monoclinic HfO2, O-site S neighboring the O vacancy, charge +1, spin 1/2, on the O site with 3 Hf at a mean 2.08 Å and the O site with 3 Hf at a mean 2.08 Å, about C1 symmetry, nucleus: Hf with 7 O at 2.04 to 2.24 Å, 3.47 Å from the atom with the most spin / HSE06 (remark: hardly checked against measurements for such a metal; the orbital term is left out, and may be large; the isotropic part lacks core polarization) / smallest-magnitude principal value of the ¹⁷⁷Hf hyperfine tensor: 12.2 MHz / intermediate-magnitude principal value of the ¹⁷⁷Hf hyperfine tensor: 12.6 MHz / ¹⁷⁷Hf HFC principal value Aii (greatest in magnitude): 13.7 MHz